the gas-phase protolysis WOF4 + HN(CH3)2 → WO(N(CH3)2)F3 + HF
functional: CCSD(T)//ωB97X-D3(BJ)
remark: the same calculation in ωB97M-V missed its lab check on activation energies; the saddle lies below the separated products; its basis overbinds saddles with such heavy atoms, so the barrier is probably too low
298 K activation enthalpy for the singlet channel measured from the separated-reactant asymptote: 11.8 kJ/mol

protolytic elimination of HCl from MoCl4 + CH3CH2OH to form Mo(CH3CH2O)Cl3 in the gas phase
functional: ωB97M-V//ωB97X-D3(BJ)
remark: this method missed its lab check on activation energies; the saddle lies below the separated products
ΔH‡ (298 K, triplet path, vs. separated reactants): -11.0 kJ/mol